Computed values

| Formula | System | Functional | Length of the Ta-C bond being cleaved [Å] | MBO of the breaking Ta–C bond | Length of the H-O bond being cleaved [Å] | MBO of the breaking H–O bond | r_Ta–O (forming bond) [Å] | MBO of the forming Ta–O bond |
|---|---|---|---|---|---|---|---|---|
| activated complex in the gas-phase protolytic reaction Ta(CH3)3Cl2 + CH3C(O)OH → Ta(CH3C(O)O)(CH3)2Cl2 + CH4 | on the S = 0 spin surface | ωB97X-D3(BJ) | 2.38 | 0.72 | 1.14 | 0.58 | 2.15 | 0.53 |